DFT-r2SCAN run on Mo₂Cr (I4/mmm), (110) surface, film 4.3 angstroms in thickness (remark: doubtful: it includes the strain energy of another functional's geometry) finished: surface energy γ = 2.88 J/m²
MACE-MPA-0+D3(BJ) (machine-learned potential) run on demicheleite-(I) (bismuth thioiodide), (010) surface, film 4.2 angstroms in thickness finished: surface energy γ = 0.31 J/m²
CHGNet 0.3.0+D3(BJ) (machine-learned potential) run on Rb2SnF6 (P-3m1), (10-10) surface, 5.4 Å film finished: surface energy γ = 0.28 J/m²
SevenNet-0 (machine-learned potential) run on Ag₅Cl₃Br₂ (Immm), (100) surface, film 7.8 angstroms in thickness finished: surface energy γ = 0.21 J/m²
WC run on CdHgSeTe (P3m1), (11-20) surface, film 9.1 angstroms in thickness (remark: doubtful: it includes the strain energy of another functional's geometry) finished: surface energy γ = 0.16 J/m²
RPBE run on B1 scandium(III) nitride, (110) surface, film 7.9 angstroms in thickness (remark: doubtful: it includes the strain energy of another functional's geometry) finished: surface energy γ = 2.58 J/m²
vdW-DF-C09 run on TiWO₅ (Pmn2₁), (100) surface, film 3.8 angstroms in thickness (remark: doubtful: it includes the strain energy of another functional's geometry) finished: surface energy γ = 0.72 J/m²
rev-vdW-DF2 run on Si₃C₂Sn (P3m1), (11-20) surface, film 7.0 angstroms in thickness (remark: doubtful: it includes the strain energy of another functional's geometry) finished: surface energy γ = 0.86 J/m²
DFT-PBE run on yttrium orthoniobate (P2/c), (001) surface, film 10.5 angstroms in thickness (remark: doubtful: it includes the strain energy of another functional's geometry) finished: surface energy γ = 0.84 J/m²
DFT-PBEsol run on Sn₂PbSi (R3m), (11-20) surface, film 6.7 angstroms in thickness finished: surface energy γ = 0.64 J/m²
DFT-r2SCAN run on Sn2Si3CGe4 (Imm2), (010) surface, 6.0 Å film (remark: doubtful: it includes the strain energy of another functional's geometry) finished: surface energy γ = 1.10 J/m²
MACE-MPA-0 (machine-learned potential) run on GeSiO₄ (I4₁md), (110) surface, film 4.3 angstroms in thickness finished: surface energy γ = 0.85 J/m²
rigid-ion Morse (force field) run on SnSiO₄ (P2₁/c), (010) surface, film 6.8 angstroms in thickness finished: surface energy γ = 1.63 J/m²
DFT (LDA) run on rutile titanium(IV) oxide (P4₂/mnm), (100) surface, film 11.5 angstroms in thickness (remark: doubtful: it includes the strain energy of another functional's geometry) finished: surface energy γ = 1.12 J/m²; vs expt.: TiO2 (rutile, P42/mnm): mean surface energy 2.2 J/m² (surface enthalpy)
MEAM (force field) run on PtNi₅ (C2/m), (100) surface, film 6.1 angstroms in thickness finished: surface energy γ = 1.50 J/m²
DFT-PBE run on HfTaN2 (P-6m2), (11-20) surface, 4.6 Å film finished: surface energy γ = 2.31 J/m²